Computed values

[PET-MAD-S 1.6 (machine-learned potential)] Zr3S3Se2Te (#156), scandium-on-zirconium substitution (Sc_Zr) (next to 6 S), 1 in 12 (remark: doubtful: it includes the strain energy of another functional's geometry): substitutional energy = 0.44 eV
[PBEsol] Ba2Zn3Ga4Sn (#115), neutral barium interstitial (Ba_i), 30-atom cell, from the pure elements: E_form = 2.44 eV